According to r²SCAN, orthorhombic BaAu3Al (space group Immm) has a CIELAB lightness of 79, a CIELAB a* (+ red, − green) of 1, a CIELAB b* of 9 and a CIELAB chroma of 9.

According to r²SCAN, monoclinic LaRh3Bi2 (space group P2_1/m) has a CIELAB lightness of 73, a CIELAB a* (+ red, − green) of 4, a CIELAB b* of 4 and a CIELAB chroma of 5.

According to r²SCAN, hexagonal CaHgSn (space group P6_3/mmc) has a CIELAB lightness of 84, a CIELAB a* (+ red, − green) of -4, a CIELAB b* of 12 and a CIELAB chroma of 13.

According to r²SCAN, LaPd6In (space group P4/mmm) has a CIELAB lightness of 79, a CIELAB a* (+ red, − green) of -1, a CIELAB b* of 3 and a CIELAB chroma of 3.

According to r²SCAN, tetragonal Ta3Mo4Cr (space group P4/mmm) has a CIELAB lightness of 82, a CIELAB a* (+ red, − green) of 0.00, a CIELAB b* of 4 and a CIELAB chroma of 4.

At the r²SCAN level, cubic Hf6PtAu (space group Pm-3) shows a CIELAB lightness of 86, a CIELAB a* (+ red, − green) of -4, a CIELAB b* of 6 and a CIELAB chroma of 7.

According to r²SCAN, HfTi2Ir2In3 (space group Amm2) has a CIELAB lightness of 79, a CIELAB a* (+ red, − green) of 2, a CIELAB b* of 2 and a CIELAB chroma of 3.

According to r²SCAN, rhombohedral Ag6Ga (space group R-3m) has a CIELAB lightness of 91, a CIELAB a* (+ red, − green) of 2, a CIELAB b* of 15 and a CIELAB chroma of 15.

At the r²SCAN level, tetragonal DyB2C2 (space group P4/mbm) shows a CIELAB lightness of 59, a CIELAB a* (+ red, − green) of 19, a CIELAB b* of 11 and a CIELAB chroma of 22.

At the r²SCAN level, orthorhombic La2RhIrAl4 (space group Amm2) shows a CIELAB lightness of 77, a CIELAB a* (+ red, − green) of 3, a CIELAB b* of 4 and a CIELAB chroma of 5.

At the r²SCAN level, orthorhombic Sr3Ir2Zn3 (space group Cmcm) shows a CIELAB lightness of 78, a CIELAB a* (+ red, − green) of -2, a CIELAB b* of 0.00 and a CIELAB chroma of 2.

According to r²SCAN, rhombohedral ScO (space group R-3m) has a CIELAB lightness of 72, a CIELAB a* (+ red, − green) of 0.00, a CIELAB b* of 4 and a CIELAB chroma of 4.

According to r²SCAN, LaPt2SnSb (space group P4/nmm) has a CIELAB lightness of 74, a CIELAB a* (+ red, − green) of -5, a CIELAB b* of 6 and a CIELAB chroma of 8.

At the r²SCAN level, monoclinic Mg3Hf2TaN6 (space group C2/m) shows a CIELAB lightness of 47, a CIELAB a* (+ red, − green) of -2, a CIELAB b* of -13 and a CIELAB chroma of 14.

At the r²SCAN level, orthorhombic NbV2Ir (space group Ama2) shows a CIELAB lightness of 85, a CIELAB a* (+ red, − green) of -1, a CIELAB b* of 3 and a CIELAB chroma of 3.

At the r²SCAN level, orthorhombic Nb3Rh4In (space group Pmma) shows a CIELAB lightness of 80, a CIELAB a* (+ red, − green) of 2, a CIELAB b* of 1 and a CIELAB chroma of 2.

At the r²SCAN level, cubic ScMgIr2 (space group Fm-3m) shows a CIELAB lightness of 77, a CIELAB a* (+ red, − green) of 9, a CIELAB b* of 4 and a CIELAB chroma of 10.

According to r²SCAN, tetragonal BaIn2Sn2 (space group I4/mmm) has a CIELAB lightness of 81, a CIELAB a* (+ red, − green) of 1, a CIELAB b* of -2 and a CIELAB chroma of 3.

At the r²SCAN level, monoclinic MgIn2Sn6 (space group C2/m) shows a CIELAB lightness of 76, a CIELAB a* (+ red, − green) of 2, a CIELAB b* of -9 and a CIELAB chroma of 9.

At the r²SCAN level, orthorhombic Ca2RhZn (space group Amm2) shows a CIELAB lightness of 80, a CIELAB a* (+ red, − green) of -2, a CIELAB b* of 5 and a CIELAB chroma of 6.

At the r²SCAN level, orthorhombic MgRhIn3 (space group Cmcm) shows a CIELAB lightness of 84, a CIELAB a* (+ red, − green) of 2, a CIELAB b* of 1 and a CIELAB chroma of 2.

According to r²SCAN, Sc2IrGa2 (space group P4/mbm) has a CIELAB lightness of 74, a CIELAB a* (+ red, − green) of -1, a CIELAB b* of -1 and a CIELAB chroma of 2.

According to r²SCAN, orthorhombic ScPtAg (space group Cmcm) has a CIELAB lightness of 76, a CIELAB a* (+ red, − green) of -2, a CIELAB b* of 10 and a CIELAB chroma of 10.

According to r²SCAN, Sc3ZrCo2 (space group Pmc21) has a CIELAB lightness of 77, a CIELAB a* (+ red, − green) of 1, a CIELAB b* of -2 and a CIELAB chroma of 2.